DFT results

Crystal  Space group  System  Functional  Result
rhombohedral CaAl2O(BO3)2  R-3c  europium incorporated on the calcium sublattice (Eu_Ca)  r2SCAN with HSE06 band edges  unpaired electron number in the q = +1 state 6; unpaired electron number in the q = 0 state 7
tetragonal La4ZnIn3(1 0 0) surface  P4/mmm  terminated by ZnIn3 over 4 La and, on the other side, terminated by 4 La over ZnIn3  DFT-r2SCAN  mean specific surface energy 1.11 J/m^2; directionally averaged mean tensile surface stress f 0.7 N/m
monoclinic Al2O3  C2/m  sulfur diffusing interstitially, θ-phase, -2 charge state  DFT-HSE06  migration barrier along [0 1 0] 1.79 eV
trigonal GeAs4Te7  P-3m1  neutral arsenic vacancy (V_As), site 2d at 1/3 2/3 0.16, As-rich  r2SCAN+rVV10  formation energy before relaxation 0.91 eV